crystal  system  theory  Mg-H distance (center to ligand) [Å]  Mg-O distance [Å]  H-Mg-O angle [degrees]
gaseous MgH(OMe)  name: hydrido(methoxo)magnesium  ωB97X-D3(BJ)  1.689  1.767  180